compound	symmetry	functional	absorption threshold for vertical transitions at α = 1 μm⁻¹ [eV]	calculated E<sub>onset</sub> − E<sub>g</sub> [eV]	absorption threshold for vertical transitions at α = 10 μm⁻¹ [eV]	optical absorption coefficient for vertical transitions at a wavelength of 589 nm [per μm]	maximum theoretical PV efficiency for a 0.5-micrometer-thick absorber (direct absorption only) [%]
Cs2NaAsO4	P21/m	r2SCAN shifted to the HSE06 gap	6.29	0.67	6.85	0.00	0.0